According to r²SCAN with HSE06's shift, amorphous Hf0.53Al0.36Sr0.11Ox (remark: a learned potential made the glass) has a calculated Tauc band gap of 5.637 eV and a RI at 633 nm of 1.911. At the r²SCAN with HSE06's shift level, amorphous La0.4Zr0.31Ti0.29Ox (remark: a learned potential made the glass) shows a calculated Tauc band gap of 4.622 eV and a RI at 633 nm of 2.160. At the r²SCAN with HSE06's shift level, amorphous Ge9Te63Se28 (remark: a learned potential made the glass; this method failed a lab check: Tauc gap, between like materials) shows a calculated Tauc band gap of 0.660 eV. According to r²SCAN with HSE06's shift, amorphous Te0.5Ge0.34Se0.16 (remark: a learned potential made the glass; this method failed a lab check: Tauc gap, between like materials) has a calculated Tauc band gap of 0.676 eV. According to r²SCAN with HSE06's shift, amorphous Si87Al13 oxynitride with 18% N (remark: a learned potential made the glass) has a calculated Tauc band gap of 5.924 eV and a RI at 633 nm of 1.598. According to r²SCAN with HSE06's shift, amorphous Sb0.54Se0.32Si0.14 (remark: a learned potential made the glass; this method failed a lab check: Tauc gap, between like materials) has a calculated Tauc band gap of 0.456 eV. At the r²SCAN with HSE06's shift level, amorphous Sn7Te62S31 (remark: a learned potential made the glass; this method failed a lab check: Tauc gap, between like materials) shows a calculated Tauc band gap of 0.694 eV. According to r²SCAN with HSE06's shift, amorphous Sn48Zn34W18 oxide (remark: a learned potential made the glass) has a calculated Tauc band gap of 3.239 eV and a RI at 633 nm of 2.037.